When H⁺ release from C2H7NO forming C2H6NO⁻ in aqueous medium (ligand, in any protonation state: ethanolamine) is calculated with r2SCAN-D4/SMD//B3LYP-D4 with 12 explicit outer waters (remark: the method's mean absolute error on like measurements is 2.0 log units), the pKa at 25 °C is 11.0. When the reaction [Ru(OH)(H2O)5]²⁺ ⇌ [Ru(OH)2(H2O)4]⁺ + H⁺ in aqueous solution is calculated with ωB97M-V/C-PCM//B3LYP-D4 with no outer waters and a literature proton hydration energy (remark: the same calculation in ωB97M-V/SMD missed its lab check), the pKa at 25 °C is -5.2. We ran PBE0-D3(BJ)/SMD//B3LYP-D4 with 12 explicit outer waters on H⁺ release from aqueous [Cu(C3H4N2)(H2O)2]⁺ with elimination of H2O to form dissolved [Cu(C3H4N2)(OH)] (ligand, in any protonation state: imidazole) (remark: the same calculation in ωB97M-V/SMD missed its lab check; the method's mean absolute error on like measurements is 2.2 log units; a structure keeps a stray imaginary mode) and found that its pKa at 25 °C is 7.0. When [Zn(C6H4O2)(H2O)4](aq) ⇌ [Zn(C6H4O2)(OH)(H2O)]⁻(aq) + 2 H2O + H⁺(aq) (ligand, in any protonation state: catecholate) is calculated with DLPNO-CCSD(T)/CBS//B3LYP-D4 plus ωB97M-V/SMD solvation with no outer waters and a literature proton hydration energy (remark: the same calculation in ωB97M-V/SMD missed its lab check; the method's mean absolute error on like measurements is 4.4 log units), the pKa at 25 °C is 5.8. When the reaction [In(NH3)(H2O)5]³⁺ ⇌ [In(NH3)(OH)(H2O)4]²⁺ + H⁺ in aqueous solution is calculated with ωB97M-V/SMD//B3LYP-D4 with no outer waters and a literature proton hydration energy (remark: this method missed its lab check; the method's mean absolute error on like measurements is 4.1 log units), the pKa at 25 °C is -0.9 and the standard Gibbs energy of reaction at 25 °C is -5.1 kJ/mol. We ran r2SCAN-D4/SMD//B3LYP-D4 with 12 explicit outer waters on H⁺ release from aqueous [Ce(C6H4O2)(H2O)6]⁺ with elimination of H2O to form dissolved [Ce(C6H4O2)(OH)(H2O)4] (ligand, in any protonation state: catecholate) (remark: the same calculation in ωB97M-V/SMD missed its lab check; the method's mean absolute error on like measurements is 2.6 log units; Ce's f orbital was held fixed, which can move it by several kJ/mol) and found that its pKa at 25 °C is 10.0. When the reaction [BF(OH)2] + H2O ⇌ [BF(OH)3]⁻ + H⁺ in aqueous solution is calculated with r2SCAN-D4/SMD//B3LYP-D4 with no outer waters and a literature proton hydration energy (remark: the same calculation in ωB97M-V/SMD missed its lab check; the method's mean absolute error on like measurements is 4.0 log units), the pKa at 25 °C is 6.5. We ran r2SCAN-D4/SMD//B3LYP-D4 with 12 explicit outer waters on the ionization equilibrium [WO2(C2H3O2)(OH)2(H2O)]⁻ ⇌ H⁺ + [WO2(C2H3O2)(OH)3]²⁻ in water (ligand, in any protonation state: acetate) (remark: the same calculation in ωB97M-V/SMD missed its lab check; the method's mean absolute error on like measurements is 2.6 log units) and found that its pKa at 25 °C is 7.3. We ran r2SCAN-D4/SMD//B3LYP-D4 with 12 explicit outer waters on the aqueous-phase conversion of [Mn(NO3)(H2O)5]⁺ to [Mn(NO3)(OH)(H2O)4] with release of H⁺ (ligand, in any protonation state: nitrate) (remark: the same calculation in ωB97M-V/SMD missed its lab check; the method's mean absolute error on like measurements is 2.6 log units) and found that its pKa at 25 °C is 4.9. We ran r2SCAN-D4/SMD//B3LYP-D4 with 12 explicit outer waters on the aqueous equilibrium [RuO2(H2O)4]²⁺ ⇌ [RuO2(OH)(H2O)2]⁺ + H2O + H⁺ (remark: the same calculation in ωB97M-V/SMD missed its lab check; the method's mean absolute error on like measurements is 2.6 log units; a closed shell was kept, though an open one is lower) and found that its pKa at 25 °C is -5.4. When the reaction [Co(NH3)3(H2O)3]³⁺ ⇌ [Co(NH3)3(OH)(H2O)2]²⁺ + H⁺ in aqueous solution is calculated with LC-ωPBE-D3(BJ)/SMD//B3LYP-D4 with no outer waters and a literature proton hydration energy (remark: the same calculation in ωB97M-V/SMD missed its lab check; the method's mean absolute error on like measurements is 4.1 log units; a species may have a lower form), the pKa at 25 °C is 1.5. We ran PBE0-D3(BJ)/SMD//B3LYP-D4 with 12 explicit outer waters on the ionization equilibrium [Co(C6H5O7)(H2O)3]⁻ ⇌ H⁺ + [Co(C6H5O7)(OH)(H2O)2]²⁻ in water (ligand, in any protonation state: citrate) (remark: the same calculation in ωB97M-V/SMD missed its lab check; the method's mean absolute error on like measurements is 2.2 log units) and found that its pKa at 25 °C is 11.1. We ran ωB97M-V/SMD//B3LYP-D4 with no outer waters and a literature proton hydration energy on the ionization equilibrium [VF5(OH)]⁻ ⇌ H⁺ + [VOF5]²⁻ in water (remark: this method missed its lab check; the method's mean absolute error on like measurements is 4.1 log units) and found that its pKa at 25 °C is -11.3 and its standard Gibbs energy of reaction at 25 °C is -64.4 kJ/mol. We ran r2SCAN-D4/SMD//B3LYP-D4 with 12 explicit outer waters on the deprotonation of [ZrCl3(OH)(H2O)2] to [ZrCl3(OH)2(H2O)]⁻ and H⁺ in aqueous solution (remark: the same calculation in ωB97M-V/SMD missed its lab check; the method's mean absolute error on like measurements is 2.6 log units) and found that its pKa at 25 °C is 2.7. We ran PBE0-D3(BJ)/SMD//B3LYP-D4 with no outer waters and a literature proton hydration energy on the aqueous equilibrium C6H5NO2 ⇌ C6H4NO2⁻ + H⁺ (ligand, in any protonation state: picolinate) (remark: the same calculation in ωB97M-V/SMD missed its lab check; the method's mean absolute error on like measurements is 3.8 log units) and found that its pKa at 25 °C is 9.0. We ran r2SCAN-D4/SMD//B3LYP-D4 with no outer waters and a literature proton hydration energy on the aqueous equilibrium [LaCl(H2O)7]²⁺ + H2O ⇌ [LaCl(OH)(H2O)7]⁺ + H⁺ (remark: the same calculation in ωB97M-V/SMD missed its lab check; the method's mean absolute error on like measurements is 4.0 log units) and found that its pKa at 25 °C is 12.4.